1. ordered Ga$_{0.8}$Al$_{0.2}$P$_{0.2}$As$_{0.8}$ in Imm2, (100) facet, 8.0-Å-thick slab: r2SCAN+D4 (remark: doubtful: the k-points may have missed a band edge, or a crossing of bands) calculated band gap 1.39 eV
2. ordered AlP$_{0.75}$As$_{0.25}$ in Amm2, Al$_{\mathrm{As}}^{0}$, 32-atom simulation cell, -1% equibiaxial strain parallel to (001): PBE mean outward shift of the defect site's first shell of neighbours 0.088 Å, largest shift of a host atom 0.280 Å
3. Li3NbS4 in P-43m, As substituting for S, 25% As: PBE calculated widest gap near the Fermi level 1.891 eV, calculated gap between filled and empty levels 0.000 eV
4. ordered Al$_{0.25}$In$_{0.25}$Ga$_{0.5}$Sb in Cm: r²SCAN (remark: doubtful: the gap is so narrow that the bands may be inverted) mean electron mass 0.05 m_e
5. ordered CoSi$_{0.5}$Ge$_{0.5}$ in P2$_1$: PBE volume 11.7 Å³/atom
6. Mg$_5$CdO$_6$ in C2/m, V$_{\mathrm{Mg}}^{0}$ (site 2 of 3), 24 atoms per supercell: PBEsol calculated widest gap near the Fermi level 2.992 eV, calculated gap between filled and empty levels 0.000 eV
7. ordered In$_{0.5}$Al$_{0.5}$As$_{0.5}$Sb$_{0.5}$ in R3m, (11$\bar{2}$0) facet, 7.9-Å-thick slab: WC work function 3.95 eV
8. AuSn$_4$ in C2/c: r²SCAN density of states within about 0.4 eV of the Fermi level 0.377 states/eV per atom
9. rutile (TiO$_2$), (110) facet, 13.0-Å-thick slab: r2SCANh calculated smallest direct gap 3.351 eV; vs expt.: bulk TiO2 (rutile, P42/mnm): smallest direct gap 3.2 eV
10. ordered In$_{0.5}$Ga$_{0.5}$AlO$_3$ in Cm, Pb$_{\mathrm{In}}$, 1 in every 4 substituted: PBEsol+D3(BJ) (remark: doubtful: it includes the strain energy of another functional's geometry) substitution energy 2.96 eV
11. MgSn$_2$Br$_6$ in P$\bar{3}$1m: HSE06@PBE calculated widest gap near the Fermi level 2.377 eV, calculated gap between filled and empty levels 2.377 eV
12. ordered WSe$_{1.5}$Te$_{0.5}$ in P3m1, Ta$_{\mathrm{W}}$ (next to 6 Se), 1 in every 8 substituted: MACE-MPA-0+D3(BJ) (machine-learned potential) substitution energy -1.09 eV